With PW91, we obtain for the (11-20) surface of rhombohedral ordered CdS<sub>0.5</sub>Se<sub>0.5</sub> in R-3m, No. 166 (4.0 Å thick film) an ionization potential of 5.28 eV. With PBE+D3, we obtain for the (11-20) surface of trigonal AlGa<sub>2</sub>SbAs<sub>2</sub> in P3m1, No. 156 (8.3 Å thick film) a calculated band gap of 0.85 eV. With r2SCAN, we obtain for the (001) surface of rock-salt NbC in Fm-3m (13.5 Å film) a surface energy of 1.47 J/m². Measurements on NbC (Fm-3m) find a mean surface energy of 2.35 J/m². Calculations on the (10-11) surface of rhombohedral GeSb<sub>2</sub>Se<sub>4</sub> in R-3m, No. 166 (3.5 Å thick film) with r2SCAN yield a density of states within about 0.2 eV of the Fermi level of 0.359 states/eV per atom. With HSE06, we obtain for Co substituting for Tl in TlBiSe2 in R-3m (under +2% of biaxial strain in the (0001) plane (on the ordered crystal's own axes), 1 in 7) a net spin moment of the cell of 2 μB and a largest spin moment on one atom of 2.545 μB. Calculations on a 2D slab of tetragonal SnPbO<sub>2</sub> (tin lead oxide) in P4/nmm, No. 129 (1 layer thick) with rev-vdW-DF2 yield a mean distance to the nearest neighbour of 2.277 Å, a height between the outermost atoms of 2.409 Å and a lattice constant a of 3.895 Å. Calculations on neutral antisite Al on the In sublattice (AlIn) (site 1 of 2) in orthorhombic ordered In<sub>0.75</sub>Al<sub>0.25</sub>P in Pmm2, No. 25 (32-site supercell) with PBE yield a mean outward shift of the defect site's first shell of neighbours of -0.152 Å and a largest shift of a host atom of 0.154 Å. With PBE, we obtain for a Ta substitutional on Ti (TaTi) in tetragonal TiCuAl<sub>4</sub> intermetallic in P4/nmm, No. 129 (1 of 4 replaced) a substitution energy of 0.50 eV. Calculations on CuAgInSn in P3m1 with PBEsol yield a volume of 20.7 Å³ per atom. Calculations on the (100) surface of orthorhombic HfTiN (hafnium titanium nitride) in Cmmm, No. 65 (10.4 Å thick film) with PBEsol yield a work function of 3.66 eV. With LDA, we obtain for the (100) surface of In2Al5 in C2/m (4.5 Å film) a work function of 4.36 eV. With PBEsol, we obtain for the (11-20) surface of trigonal NbSiC<sub>2</sub> in P3m1, No. 156 (8.0 Å thick film) a calculated band gap of 0.00 eV. Calculations on the (11-20) surface of CuPt-ordered InGaSb2 in R3m (4.5 Å film) with PET-OMAD-S (machine-learned potential) yield a surface energy of 0.40 J/m². With TPSS, we obtain for the (001) surface of galena (PbS) in Fm-3m (8.9 Å film) an ionization potential of 4.35 eV. As measured, PbS (Fm-3m) has an ionisation energy of 5 eV (photoemission threshold). Calculations on the (101) surface of ε-TiH<sub>2</sub> (12.7 Å thick film) with PET-MAD-S 1.6 (machine-learned potential) yield a surface energy of 1.12 J/m². Calculations on the (001) surface of rock salt MgO (10.5 Å thick film) with WC yield a calculated band gap of 3.72 eV. Experiment gives bulk MgO (Fm-3m) a band gap of 7.7 eV (direct, optical). With PBEsol, we obtain for the (010) surface of NbWGe2Si2 in Cm (4.9 Å film) a calculated band gap of 0.00 eV. With SevenNet-l3i5 (machine-learned potential), we obtain for a neutral Mg-site vacancy (VMg) in rhombohedral ordered Mg<sub>0.5</sub>Zn<sub>0.5</sub>O in R-3m, No. 166 (64-atom supercell, referenced to the pure elements) a formation energy of 5.43 eV. With PBEsol, we obtain for monoclinic HgMg<sub>4</sub>SSe<sub>4</sub> in Cm, No. 8 a lattice constant a of 7.261 Å, a lattice constant b of 4.198 Å, a lattice constant c of 17.21 Å, a density of 4.130 g/cm³, a mean distance to the nearest neighbour of 2.544 Å and a mean distance from Mg to its 4 nearest neighbours of 2.550 Å. With r²SCAN+D3(BJ), we obtain for a neutral O vacancy (site 3 of 8) in CdZn3O4 in P3m1 (48-atom cell, from the pure elements) a formation energy of 4.27 eV. Calculations on the (110) surface of rock salt SrS in Fm-3m, No. 225 (8.5 Å thick film) with PBE yield a calculated band gap of 2.22 eV. In the lab, bulk SrS (face-centred cubic, Fm-3m) shows a band gap of 4.3 eV. Calculations on monoclinic Ga<sub>6</sub>PNAs<sub>4</sub> in Cm, No. 8 with PET-OMAD-S (machine-learned potential) yield a shear modulus (Hill average) of 41.70 GPa, a Young's modulus (Hill average) of 105.5 GPa, a highest zone-centre vibration of the computed cell of 536.2 cm⁻¹ and an energy of mixing from Ga3PAs2 and Ga3NAs2 in the Cm structure of 15.18 meV/atom. Calculations on the (010) surface of Li2PdO2 in Immm (5.7 Å film) with PBEsol yield a surface energy of 0.71 J/m². Calculations on the (101) surface of tetragonal Bi<sub>2</sub>O<sub>2</sub>Se in I4/mmm, No. 139 (3.7 Å thick film) with PBE yield a mean distance to the nearest neighbour of 2.294 Å, a distance between the film's outermost nuclei of 1.974 Å and a shortest distance between two atoms of 2.125 Å. With HSE06@PBE, we obtain for a sheet of Pb5Ge3Se8 (remark: doubtful) an ionization potential of 4.52 eV. With PW91, we obtain for a Si substitutional on Sb (SiSb) (next to 6 Se) in a sheet of Sb<sub>2</sub>Se<sub>2</sub>Te (-1.6% in-plane biaxial strain, 7.14% Si doping) (remark: doubtful) a net spin moment of the cell of 0.498 μB and a largest spin moment on one atom of 0.074 μB. Calculations on a Zr substitutional on Ca (ZrCa) in orthorhombic LiCaCu<sub>4</sub> intermetallic in Cmmm, No. 65 (+0.5% biaxial strain in the (100) plane ({11-20} of the parent hexagonal lattice), 16.7% Zr doping) with PBEsol yield a density of states within about 0.4 eV of the Fermi level of 0.458 states/eV per atom. With PBEsol, we obtain for an atomically thin sheet of NbWTe₄ a work function of 4.99 eV. Calculations on zinc blende SiC with LDA (remark: doubtful: it includes the strain energy of another functional's geometry) yield a formation energy of -0.26 eV per atom. In experiments on SiC (F-43m), the formation enthalpy is -65.3 kJ/mol (β, cubic, 298 K). With PBEsol, we obtain for the (110) surface of cubic CoCuAl intermetallic in F-43m, No. 216 (5.9 Å thick film) (remark: doubtful) a density of states within about 0.2 eV of the Fermi level of 0.971 states/eV per atom, a spin polarisation near the Fermi level of -42.11 % and a largest spin moment on one atom of 1.488 μB. Calculations on the (110) surface of ZB GaAs (8.0 Å thick film) with PBE+D3(BJ) yield an electron affinity of 3.92 eV. Measurements on it find an electron affinity of 4.13 eV (single crystal, (110) face, 298 K, cleaved surface). Calculations on an O substitutional on N (ON) (site 2 of 4) in orthorhombic In<sub>5</sub>GaN<sub>6</sub> (indium gallium nitride) in Pmm2, No. 25 (1 of 12 replaced) with SevenNet-0 (machine-learned potential) yield a substitution energy of -2.68 eV.